First-principles data

r²SCAN run on PdPt2Cu2 (Cmmm) finished: unscreened Drude ħω_p = 6.46 eV, smallest principal Drude plasma energy ħω_p = 4.86 eV, plasmonic quality factor −ε_1/ε_2 at 633 nm = 0.81, solar-weighted absorptance of an optically thick sample = 27 %, daylight transmittance of a 10 nm film = 24 %, hyperbolic window width = 0.00 eV
r²SCAN run on La2Zn5Pb (Cmcm) finished: ⟨q_Bader⟩(La) = 1.44 e, ⟨q_Bader⟩(Zn) = -0.34 e, ⟨q_Bader⟩(Pb) = -1.19 e
r2SCAN+rVV10 run on C14H8Mn2N12W (P-1) finished: occupation n_2p per N atom = 3.7, mean energy of the filled nitrogen 2p states measured from the valence band edge = -4.86 eV, occupation n_1s per H atom = 0.6, mean energy of the filled hydrogen 1s states measured from the valence band edge = -7.87 eV
r²SCAN run on Fe2Rh3Cu (P-3m1) finished: minimum Fe–Rh interatomic distance = 2.51 Å, minimum Rh–Cu interatomic distance = 2.57 Å
r2SCAN shifted to the HSE06 gap run on K2ThF6 (Immm) finished: a-axis refractive index at 589 nm = 1.45, refractive index n_b at 589 nm = 1.46, refractive index for 589 nm light polarised parallel to the c-axis = 1.47 [experiment: K2ThF6 (phase not stated): refractive index 1.463 (at 589 nm, least principal value)]
r2SCAN+U run on CoFe3(PO4)4 (Pm) finished: second-order elastic constant C44 = 57.3 GPa, second-order elastic constant C55 = 49.2 GPa, second-order elastic constant C66 = 42.5 GPa, second-order elastic constant C15 = -2.7 GPa, second-order elastic constant C25 = -0.7 GPa, second-order elastic constant C35 = -1.6 GPa
r²SCAN run on MoPt2Au (P4/mmm) finished: N_4d(E_F) of Mo in states/(eV·Mo atom) = 1.04, N_5d(E_F) of Pt in states/(eV·Pt atom) = 0.50, N_5d(E_F) of Au in states/(eV·Au atom) = 0.20
r2SCAN+rVV10 run on C8H4ClN2OTl (P21/c) finished: second-order elastic constant C46 = 1.6 GPa